DFT results

Q: What does PBEsol+SOC give for Sb (antimony) in Im-3m, cubic (at 2 GPa)?
A: The density of states within about 0.2 eV of the Fermi energy is 0.589 states/eV per atom and the Fermi-surface average of vF is 14.56 10⁵ m/s.

Task: estimate the rev-vdW-DF2 result for LuIBr in P21/m, monoclinic.
Answer: density of states within about 0.2 eV of the Fermi energy 0.663 states/eV per atom

Q: What does HSE06 give for ε-NbN in P63/mmc (at 1.5 GPa, started as P63/mmc)?
A: The density of states within about 0.2 eV of the Fermi energy is 0.400 states/eV per atom.

Q: What does LDA give for Cd5NiTi2 in I4/mmm, tetragonal?
A: The density of states within about 0.2 eV of the Fermi energy is 0.802 states/eV per atom.

Task: estimate the PBEsol+SOC result for Pd2MnSc in P4/mmm, tetragonal.
Answer: density of states within about 0.2 eV of the Fermi energy 0.581 states/eV per atom, largest single-site spin moment (m_max) 3.603 μ_B and maximum absolute m_orb over all atomic sites 0.018 μ_B

Task: estimate the HSE06 result for WNi7 in P-6m2.
Answer: density of states within about 0.2 eV of the Fermi energy 0.348 states/eV per atom

Task: estimate the SCAN+rVV10 result for Ga2TiTa5C2 in Amm2, orthorhombic.
Answer: density of states within about 0.2 eV of the Fermi energy 0.394 states/eV per atom

Task: estimate the OFR2 result for TiZrSSe3 in Pm, monoclinic (+0.5% uniaxial strain along [001]).
Answer: density of states within about 0.2 eV of the Fermi energy 0.076 states/eV per atom

Task: estimate the r2SCAN result for Ni4Pt5Rh in P4/mmm, tetragonal (remark: doubtful).
Answer: density of states within about 0.2 eV of the Fermi energy 1.067 states/eV per atom

Task: estimate the LDA (VWN) result for USiS in P4/nmm, tetragonal (+1.6% biaxial strain in the (001) plane).
Answer: density of states within about 0.2 eV of the Fermi energy 1.755 states/eV per atom, near-EF spin polarization 62.21 % and largest single-site spin moment (m_max) 1.410 μ_B

Q: What does PBEsol give for Zr6CAs in R-3, rhombohedral?
A: The density of states within about 0.2 eV of the Fermi energy is 0.790 states/eV per atom, the Hill shear modulus is 32.21 GPa, the VRH Young's modulus is 87.75 GPa, the second-order elastic constant C11 is 159.0 GPa, the second-order elastic constant C12 is 73.77 GPa and the second-order elastic constant C13 is 75.65 GPa.

Q: What does LDA give for AlCu2Sr2 in R-3m, rhombohedral (+2.4% biaxial strain in the (0001) plane, other dimensions held)?
A: The density of states within about 0.2 eV of the Fermi energy is 0.672 states/eV per atom.

Task: estimate the HSE06 result for Ni2Ir2GeSi in P4mm, tetragonal.
Answer: density of states within about 0.2 eV of the Fermi energy 0.610 states/eV per atom, Hill shear modulus 60.82 GPa, VRH Young's modulus 168.8 GPa, second-order elastic constant C11 292.3 GPa, second-order elastic constant C12 240.6 GPa and second-order elastic constant C13 201.7 GPa

Task: estimate the AM05 result for NiOsF6 in R-3, rhombohedral.
Answer: density of states within about 0.2 eV of the Fermi energy 0.480 states/eV per atom, near-EF spin polarization -99.23 % and largest single-site spin moment (m_max) 1.603 μ_B

Task: estimate the HSE06 result for Ru3Mo2W3 in Pm, monoclinic.
Answer: density of states within about 0.2 eV of the Fermi energy 0.640 states/eV per atom

Task: estimate the SG4 result for InHfTi in P4/nmm, tetragonal (on the lattice of ScHfIn).
Answer: density of states within about 0.2 eV of the Fermi energy 1.081 states/eV per atom

Task: estimate the AM05+U result for cubic CaVO3 in Pm-3m.
Answer: density of states within about 0.2 eV of the Fermi energy 0.276 states/eV per atom, near-EF spin polarization 100 % and largest single-site spin moment (m_max) 1.098 μ_B

Q: What does LDA give for Pd2PtLi in P4/mmm, tetragonal?
A: The density of states within about 0.2 eV of the Fermi energy is 0.807 states/eV per atom and the Fermi-surface average of vF is 3.766 10⁵ m/s.

Q: What does r2SCAN give for LaZnAl2Ge in I4mm?
A: The density of states within about 0.2 eV of the Fermi energy is 0.490 states/eV per atom.

Task: estimate the BEEF-vdW result for Al5FeHf in P4/mmm, tetragonal (at 10 GPa).
Answer: density of states within about 0.2 eV of the Fermi energy 0.380 states/eV per atom

Q: What does AM05 give for BiIn3Te2 in I4/mmm, tetragonal?
A: The density of states within about 0.2 eV of the Fermi energy is 0.387 states/eV per atom.

Task: estimate the PBEsol result for BiSn3Ag4Ba2 in P-4m2, tetragonal.
Answer: density of states within about 0.2 eV of the Fermi energy 0.441 states/eV per atom

Task: estimate the PBEsol result for Cu2VZrSi4 in P4mm, tetragonal.
Answer: density of states within about 0.2 eV of the Fermi energy 0.263 states/eV per atom, Hill shear modulus 104.6 GPa, VRH Young's modulus 256.2 GPa, second-order elastic constant C11 273.1 GPa, second-order elastic constant C12 112.4 GPa and second-order elastic constant C13 99.89 GPa

Q: What does WC give for Rh2MnSc in P4/mmm, tetragonal?
A: The density of states within about 0.2 eV of the Fermi energy is 0.436 states/eV per atom, the Fermi-surface average of vF is 3.846 10⁵ m/s, the near-EF spin polarization is 52.29 %, the largest single-site spin moment (m_max) is 3.495 μ_B, the MAE (positive for easy axis) is -0.075 meV/atom and the volumetric magnetocrystalline anisotropy Kmc (positive for easy axis, negative for easy plane) is -0.814 MJ/m³.

Task: estimate the PBEsol result for Ni4Co3Hf2 in C2/m, monoclinic (-2.4% biaxial strain in the (010) plane, other dimensions held).
Answer: density of states within about 0.2 eV of the Fermi energy 0.892 states/eV per atom, near-EF spin polarization -17.67 %, largest single-site spin moment (m_max) 0.822 μ_B, total energy per atom referenced to zero strain 23.10 meV/atom and average in-plane normal stress (+ tensile, − compressive) -13.21 GPa

Task: estimate the WC result for Mo3HfN4 in C2/m, monoclinic.
Answer: density of states within about 0.2 eV of the Fermi energy 0.360 states/eV per atom

Task: estimate the vdW-DF3-opt1 result for Mn3Hf5 in P4/mmm, tetragonal.
Answer: density of states within about 0.2 eV of the Fermi energy 1.294 states/eV per atom

Q: What does PBEsol give for Os2Mo3V4 in P-3m1, trigonal (at 8 GPa)?
A: The density of states within about 0.2 eV of the Fermi energy is 0.618 states/eV per atom.

Task: estimate the MGGAC result for W2NbS6 in P-6m2.
Answer: density of states within about 0.2 eV of the Fermi energy 0.309 states/eV per atom

Task: estimate the LDA result for Rh (rhodium).
Answer: density of states within about 0.2 eV of the Fermi energy 1.327 states/eV per atom and Fermi-surface average of vF 6.064 10⁵ m/s

Task: estimate the HSEsol result for In3Pd2Y3 in P-62m, hexagonal (-2.4% biaxial strain in the (0001) plane) (remark: doubtful).
Answer: density of states within about 0.2 eV of the Fermi energy 0.487 states/eV per atom and total energy per atom referenced to zero strain 11.84 meV/atom

Q: What does PBEsol give for Ti3MoSi4 in Pm (-4.5% biaxial strain in the (001) plane)?
A: The density of states within about 0.2 eV of the Fermi energy is 0.578 states/eV per atom, the total energy per atom referenced to zero strain is 57.28 meV/atom and the average in-plane normal stress (+ tensile, − compressive) is -13.80 GPa.